amorphous form of HfF4, top Hf atom (originally bonded to 6 F) carrying 1 PMe3, 1.39 nm² cell by r²SCAN+rVV10 (remark: one site of one small amorphous model) → Bader charge of the Hf atom 2.79 e, total Bader charge of the ligands 0.24 e, outward shift of the Hf atom 0.01 Å, shortest Hf-surface bond distance, d_min 2.11 Å, number of surface atoms still bonded to the Hf atom 4
chlorinated monoclinic HfO2(-111), with 9.2 Cl per nm², top Hf atom (originally bonded to 4 O and 3 Cl) carrying 2 hfac (the surface has 2 Cl fewer), 1.31 nm² cell by r²SCAN+rVV10 (remark: includes the strain of a crowded layer) → Bader charge of the Hf atom 2.71 e, total Bader charge of the ligands -1.41 e, outward shift of the Hf atom 2.63 Å, shortest Hf-surface bond distance, d_min 2.04 Å, number of surface atoms still bonded to the Hf atom 3